Computed values

monoclinic Sn₂Nb₂O₇ (C2/m, no. 12) | DFT-r2SCAN | calculated density: 5.66 g/cm^3
V (Fd-3m) | DFT-r2SCAN | Re εr at 633 nm wavelength: -4.6 | imaginary part of the relative permittivity at 633 nm: 50
tetragonal TaNbPt₁₄ (P4/mmm, no. 123) | DFT-r2SCAN | ratio of absorption cross-section to particle volume for a small sphere suspended in water at wavelengths of 400 to 700 nm: 10 μm²/μm³ | ratio of absorption cross-section to particle volume for a small sphere suspended in water at wavelengths of 700 to 1350 nm: 2.5 μm²/μm³
orthorhombic Ca₂RhPtZn (Imm2, no. 44) | DFT-r2SCAN (remark: metallic, and in good metals electrons carry most of the heat) | K/μ: 2.40 | longitudinal wave speed cL: 4.28 km s⁻¹ | transverse speed of sound: 2.22 km s⁻¹ | mean sound velocity vm: 2.48 km s⁻¹ | θD: 270 K | minimum lattice thermal conductivity κ_min: 0.65 W/m·K